Computed values

formula; space group; case; observed; functional; remark; result
Mo4W2Si3; C2; -; -; AM05; -; density of electronic states g(E) within roughly 0.4 eV on either side of the Fermi level 0.498 states/eV per atom
Au2Ga2Sr; Cmme; Al on the Ga site (5-fold site), 1 out of 12; -; hybrid DFT (HSE06); -; density of electronic states g(E) within roughly 0.4 eV on either side of the Fermi level 0.345 states/eV per atom
IrTa; Pmma; -; -; DFT (PBEsol); -; density of electronic states g(E) within roughly 0.4 eV on either side of the Fermi level 0.760 states/eV per atom
Hf2Se4Te2Ti; -; neutral Se vacancy (site 2 of 4) in a sheet, 27 atoms per supercell; -; DFT (r2SCAN); -; density of electronic states g(E) within roughly 0.4 eV on either side of the Fermi level 0.500 states/eV per atom
MnB2; P6/mmm; -; ordered moment 2.6 μB (for Mn, 77 K); DFT (LDA); not the ground state; "density of electronic states g(E) within roughly 0.4 eV on either side of the Fermi level 0.413 states/eV per atom; spin polarization ratio near the Fermi energy -5.40 %; largest single-site spin moment (m_max) 1.601 μ_B"
CoAg; P-3m1; Au substituting for Ag, 1 in 18; -; WC; -; "density of electronic states g(E) within roughly 0.4 eV on either side of the Fermi level 0.708 states/eV per atom; spin polarization ratio near the Fermi energy -55.68 %; net spin magnetization integrated over the cell 30.93 μ_B; largest single-site spin moment (m_max) 1.785 μ_B"
Ba2Pd3Ga4Sn; C222; -; -; OFR2; -; density of electronic states g(E) within roughly 0.4 eV on either side of the Fermi level 0.534 states/eV per atom
In3Se8TiZr3; R-3m; neutral Zr vacancy, 30 atoms per supercell; -; DFT (PBEsol); -; density of electronic states g(E) within roughly 0.4 eV on either side of the Fermi level 0.347 states/eV per atom